{"compound": "alpha-cristobalite SiO₂", "system": "(100) surface plane, thickness t = 10.2 Å", "expt.": "SiO2 (amorphous): electron affinity 0.9 eV (300 K, approximate)", "method": "LAK", "conduction band minimum below the vacuum level [eV]": 4.83}